First-principles data

the gas-phase reaction ScCp2(NH2) → ScCp2 + NH2 / r2SCAN-D4//PBE0-D3(BJ) (remark: not checked against measurements) / DH_298 (bond dissociation enthalpy): 380.9 kJ mol⁻¹
gas-phase reaction YCl2 → YCl + Cl / r2SCAN-D4//PBE0-D3(BJ) (remark: not checked against measurements) / DH_298 (bond dissociation enthalpy): 501.2 kJ mol⁻¹
gas-phase reaction MgCp(OSiMe3) → MgCp + OSiMe3 / r2SCAN-D4//PBE0-D3(BJ) (remark: not checked against measurements) / DH_298 (bond dissociation enthalpy): 459.3 kJ mol⁻¹
gas-phase reaction MnI → Mn + I / ωB97M-V//PBE0-D3(BJ) / DH_298 (bond dissociation enthalpy): 189.2 kJ mol⁻¹ / free energy change ΔG for the reaction at 298 K, 1 bar: 165 kJ mol⁻¹ / free energy change ΔG for the reaction at 500 K, 1 bar: 148 kJ mol⁻¹ / free energy change ΔG for the reaction at 700 K, 1 bar: 131 kJ mol⁻¹
gas-phase reaction GaCl3(NHMe2) → GaCl3 + HNMe2 / ωB97M-V//PBE0-D3(BJ) (remark: this method missed its lab check) / DH_298 (bond dissociation enthalpy): 156.6 kJ mol⁻¹ / free energy change ΔG for the reaction at 298 K, 1 bar: 108 kJ mol⁻¹ / free energy change ΔG for the reaction at 500 K, 1 bar: 73 kJ mol⁻¹ / free energy change ΔG for the reaction at 700 K, 1 bar: 39 kJ mol⁻¹
the gas-phase reaction Mn(mmp)2 → Mn(mmp) + mmp, mmp: 1-methoxy-2-methyl-2-propoxo / PBE0-D3(BJ) (remark: not checked against measurements) / DH_298 (bond dissociation enthalpy): 399.8 kJ mol⁻¹ / ΔS(298 K, 1 bar) for the reaction: 210 J/(mol K)
gas-phase reaction TiI2 → TiI + I / PBE0-D3(BJ) / DH_298 (bond dissociation enthalpy): 339.3 kJ mol⁻¹ / ΔS(298 K, 1 bar) for the reaction: 119 J/(mol K)
gas-phase reaction SeMePh → SeMe + Ph / PBE0-D3(BJ) (remark: not checked against measurements) / DH_298 (bond dissociation enthalpy): 306.6 kJ mol⁻¹ / ΔS(298 K, 1 bar) for the reaction: 170 J/(mol K)
gas-phase reaction Zr(vinyl)Cl3 → ZrCl3 + vinyl / r2SCAN-D4//PBE0-D3(BJ) (remark: not checked against measurements) / DH_298 (bond dissociation enthalpy): 313.5 kJ mol⁻¹
gas-phase reaction PMe2(CF3) → PMe2 + CF3 / PBE0-D3(BJ) / DH_298 (bond dissociation enthalpy): 300.0 kJ mol⁻¹ / ΔS(298 K, 1 bar) for the reaction: 184 J/(mol K)
gas-phase reaction BiMe2(NiPr2) → BiMe2 + NiPr2 / CCSD(T)//PBE0-D3(BJ) (remark: not checked against measurements) / DH_298 (bond dissociation enthalpy): 179.1 kJ mol⁻¹
gas-phase reaction Si(NH2)(OMe)3 → Si(NH2)(OMe)2 + OMe / ωB97M-V//PBE0-D3(BJ) (remark: not checked against measurements) / DH_298 (bond dissociation enthalpy): 515.9 kJ mol⁻¹ / free energy change ΔG for the reaction at 298 K, 1 bar: 463 kJ mol⁻¹ / free energy change ΔG for the reaction at 500 K, 1 bar: 426 kJ mol⁻¹ / free energy change ΔG for the reaction at 700 K, 1 bar: 389 kJ mol⁻¹
gas-phase reaction Hf(NMe2)3(NC4H8) → Hf(NMe2)3 + NC4H8, NC4H8: pyrrolidino / r2SCAN-D4//PBE0-D3(BJ) (remark: not checked against measurements) / DH_298 (bond dissociation enthalpy): 356.3 kJ mol⁻¹
the gas-phase reaction Nb(NMe2)5 → Nb(NMe2)4 + NMe2 / PBE0-D3(BJ) (remark: not checked against measurements) / DH_298 (bond dissociation enthalpy): 199.1 kJ mol⁻¹ / ΔS(298 K, 1 bar) for the reaction: 216 J/(mol K)
gas-phase reaction Cu(acac)(NCMe) → Cu(acac) + MeCN, NCMe: acetonitrile, acac: acetylacetonato / PBE0-D3(BJ) (remark: this method missed its lab check) / DH_298 (bond dissociation enthalpy): 118.6 kJ mol⁻¹ / ΔS(298 K, 1 bar) for the reaction: 118 J/(mol K)
gas-phase reaction Sn(NH2)2(NMe2)2 → Sn(NH2)2(NMe2) + NMe2 / CCSD(T)//PBE0-D3(BJ) (remark: not checked against measurements) / DH_298 (bond dissociation enthalpy): 251.1 kJ mol⁻¹
the gas-phase reaction PtCl2(cod) → PtCl2 + cod, cod: 1,5-cyclooctadiene / PBE0-D3(BJ) (remark: not checked against measurements; spin-orbit coupling is treated only roughly) / DH_298 (bond dissociation enthalpy): 312.7 kJ mol⁻¹ / ΔS(298 K, 1 bar) for the reaction: 193 J/(mol K)
gas-phase reaction Hf(NMe2)3(OtBu) → Hf(NMe2)3 + OtBu / ωB97M-V//PBE0-D3(BJ) (remark: not checked against measurements) / DH_298 (bond dissociation enthalpy): 519.6 kJ mol⁻¹ / free energy change ΔG for the reaction at 298 K, 1 bar: 468 kJ mol⁻¹ / free energy change ΔG for the reaction at 500 K, 1 bar: 430 kJ mol⁻¹ / free energy change ΔG for the reaction at 700 K, 1 bar: 392 kJ mol⁻¹
the gas-phase reaction WF5Br → WF5 + Br / ωB97M-V//PBE0-D3(BJ) / DH_298 (bond dissociation enthalpy): 223.9 kJ mol⁻¹ / free energy change ΔG for the reaction at 298 K, 1 bar: 177 kJ mol⁻¹ / free energy change ΔG for the reaction at 500 K, 1 bar: 145 kJ mol⁻¹ / free energy change ΔG for the reaction at 700 K, 1 bar: 114 kJ mol⁻¹
gas-phase reaction GaMe2(iPr) → GaMe2 + iPr / ωB97M(2)//PBE0-D3(BJ) (remark: not checked against measurements) / DH_298 (bond dissociation enthalpy): 283.9 kJ mol⁻¹
the gas-phase reaction IrCp(CO)(NMe3) → IrCp(NMe3) + CO / r2SCAN-D4//PBE0-D3(BJ) (remark: not checked against measurements; a species has a lower, rearranged form) / DH_298 (bond dissociation enthalpy): 301.3 kJ mol⁻¹
gas-phase reaction AlCl(OH)2 → Al(OH)2 + Cl / PBE0-D3(BJ) (remark: not checked against measurements) / DH_298 (bond dissociation enthalpy): 483.2 kJ mol⁻¹ / ΔS(298 K, 1 bar) for the reaction: 127 J/(mol K)
gas-phase reaction Ga(NMe2)2(OH) → Ga(NMe2)(OH) + NMe2 / r2SCAN-D4//PBE0-D3(BJ) (remark: not checked against measurements) / DH_298 (bond dissociation enthalpy): 270.2 kJ mol⁻¹
gas-phase reaction SiMe3(OSiH3) → SiMe2(OSiH3) + Me / ωB97M-V//PBE0-D3(BJ) / DH_298 (bond dissociation enthalpy): 402.2 kJ mol⁻¹ / free energy change ΔG for the reaction at 298 K, 1 bar: 352 kJ mol⁻¹ / free energy change ΔG for the reaction at 500 K, 1 bar: 317 kJ mol⁻¹ / free energy change ΔG for the reaction at 700 K, 1 bar: 283 kJ mol⁻¹